RPBE gives a film with its surfaces parallel to the (010) planes of ReTi (~9 Å slab cut parallel to {110} of the cubic parent structure, with Al occupying the outermost Ti sites) a computed bandgap of 0.00 eV.
DFT (PBE) gives a (010)-oriented surface of ordered Mg<sub>0.75</sub>Zn<sub>0.25</sub>O (space group C2/m, no. 12) (4.5 Å thick) a computed bandgap of 0.56 eV.
DFT (LDA) gives InGaSbBi (space group R3m, no. 160) a computed bandgap of 0.00 eV.
HSE06@PBE gives ordered Cs<sub>0.5</sub>Rb<sub>0.5</sub>O (space group Pmmn, no. 59) a computed bandgap of 3.43 eV.